Within BEEF-vdW on rev-vdW-DF2 geometries, an ordered monolayer of the thiol C12H23F3S (R-SH → RS* + ½ H2, R = 12,12,12-trifluorododecyl) on pristine Co(0001) (molecular coverage 3.81 nm⁻², 1 per periodic cell) (remark: not checked against measurements; uncertain by about 0.2 μB) is found to have a m_spin(coated FM slab) − m_spin(uncoated FM slab) of -0.5 μB per molecule.